1. InGaZnO4 (amorphous), In atom (bonded to 5 O; to 6 O without the defect; 2.37 Å from the defect) at an O vacancy (charge 0; the missing O was bonded to 1 In, 2 Ga and 1 Zn; nearest metals Ga at 1.5 Å, Ga at 1.7 Å, Zn at 2.2 Å, In at 2.4 Å and Ga at 3.5 Å): HSE06 on r²SCAN geometries (remark: such values missed their lab check, which had only other elements; a learned potential made the glass; the sign means little, as η is near 1) nuclear quadrupole interaction constant C_Q(¹¹⁵In) -266 MHz